Simulation summary

r2SCAN+rVV10 predicts that MoCl5 adsorbed on Ru(0001), with a full layer of H in fcc hollows (1.01 nm² cell) (remark: crowded by its periodic images; the adsorbed molecule is an ion) has a shortest adsorbate–surface Cl–Ru distance (Cl of the adsorbate, Ru of the surface) of 3.06 Å, a relative lengthening of the molecule's most elongated Mo-Cl bond upon adsorption of 5 % and a net Bader charge on the adsorbed molecule of -0.41 e.